DFT results

Crystal, Symmetry, Case, Functional, Remark, Result
NbV2W3Mo6, Cmmm, "(010) surface, 4.7 Å film", DFT-HSE06, -, density of states within about 0.2 eV of the Fermi level 0.943 states/eV per atom
intermetallic Ru3Ga2Al, -, "(010)-oriented slab, roughly 13 Å in thickness, a {110} face of the cubic parent, outermost gallium substituted with indium", DFT-HSE06, -, density of states within about 0.2 eV of the Fermi level 0.720 states/eV per atom
NiAu4, I4/m, "(110) surface, 4.5 Å film", DFT-r2SCAN, "doubtful: the average over energy may be far from the value at the Fermi level itself, and can even change the other way", density of states within about 0.2 eV of the Fermi level 0.745 states/eV per atom
NiAuIn2, P-3m1, "(10-10) surface, 7.2 Å film", DFT-HSE06, doubtful, density of states within about 0.2 eV of the Fermi level 0.379 states/eV per atom
Sr3YZn4, P4/mmm, "(110) surface, 7.9 Å film", HISS, doubtful, density of states within about 0.2 eV of the Fermi level 0.765 states/eV per atom
barium ruthenium arsenide BaRu2As2, -, "(101)-oriented slab, approximately 8 Å thick, indexed in the ordered unit cell, with P on the outermost As sites", DFT-PBEsol, -, density of states within about 0.2 eV of the Fermi level 0.826 states/eV per atom
TiAlN, I-4m2, "(100) surface, 4.2 Å film", DFT-r2SCAN, -, density of states within about 0.2 eV of the Fermi level 0.749 states/eV per atom
tetragonal intermetallic AuAl, P4/nmm, -, DFT-PBEsol, -, density of states within about 0.2 eV of the Fermi level 0.278 states/eV per atom; mean Fermi velocity 8.031 10⁵ m/s
monoclinic intermetallic Y2RhSn, P2_1/m, "(010) slab, 7.7 Å slab", TM, -, density of states within about 0.2 eV of the Fermi level 0.707 states/eV per atom
tungsten carbide W2C, -, "(11-20)-oriented slab, around 10 angstroms thick, outermost tungsten swapped out for vanadium", DFT-r2SCAN, -, density of states within about 0.2 eV of the Fermi level 0.516 states/eV per atom; spin polarisation near the Fermi level 13.50 %; largest spin moment on one atom 1.334 μB
ε-Cu3Sn, Pmmn, "(001) slab, 4.8 Å slab", vdW-DF2, doubtful, density of states within about 0.2 eV of the Fermi level 0.344 states/eV per atom
orthorhombic intermetallic Ti5VGa6, Immm, "(001) slab, 11.7 Å slab", DFT-r2SCAN, -, density of states within about 0.2 eV of the Fermi level 0.687 states/eV per atom
tetragonal intermetallic CaAuAl, P4/nmm, "(100) slab, 6.4 Å slab", DFT-PBEsol, -, density of states within about 0.2 eV of the Fermi level 0.733 states/eV per atom
tetragonal calcium zinc platinum germanide CaZnPtGe2, I-4m2, -, DFT-r2SCAN, -, density of states within about 0.2 eV of the Fermi level 0.314 states/eV per atom
intermetallic ScHfNi, -, "(001)-oriented slab, approximately 8 Å thick, indexed in the ordered unit cell, with Si on the outermost Sc sites", DFT-PBEsol, "doubtful: the average over energy may be far from the value at the Fermi level itself, and can even change the other way", density of states within about 0.2 eV of the Fermi level 0.831 states/eV per atom
Zr2Ti2BiSb, I4mm, -, DFT (LDA), -, density of states within about 0.2 eV of the Fermi level 0.680 states/eV per atom
Ca2ScCu9, C2/m, "(100) surface, 4.1 Å film", vdW-DF2, doubtful, density of states within about 0.2 eV of the Fermi level 0.649 states/eV per atom
BaAgZn2, R-3m, "(11-20) surface, 4.5 Å film", DFT-HSE06, -, density of states within about 0.2 eV of the Fermi level 0.587 states/eV per atom
tetragonal intermetallic BaPdSn3, I4mm, "(100) slab, 4.9 Å slab", vdW-DF-cx, -, density of states within about 0.2 eV of the Fermi level 0.851 states/eV per atom
monoclinic ordered Hf0.5Ti0.5Ni, P2_1/m, "(100) slab, 14.2 Å slab", DFT-HSE06, -, density of states within about 0.2 eV of the Fermi level 0.433 states/eV per atom
rhombohedral titanium indium nitride Ti2InN, R3m, "(11-20) slab, 9.1 Å slab", DFT-r2SCAN, -, density of states within about 0.2 eV of the Fermi level 0.573 states/eV per atom
trigonal palladium gold tin antimonide PdAuSnSb, P3m1, -, DFT-HSE06, -, density of states within about 0.2 eV of the Fermi level 0.329 states/eV per atom; mean Fermi velocity 10.34 10⁵ m/s
tetragonal nickel zirconium phosphide NiZrP2, P4/nmm, "(100) slab, 3.6 Å slab", DFT-PBEsol, -, density of states within about 0.2 eV of the Fermi level 0.526 states/eV per atom
PtV2Te6, C2/m, -, r2SCAN+D3(BJ)-ATM, -, density of states within about 0.2 eV of the Fermi level 0.623 states/eV per atom; spin polarisation near the Fermi level 51.89 %; largest spin moment on one atom 1.834 μB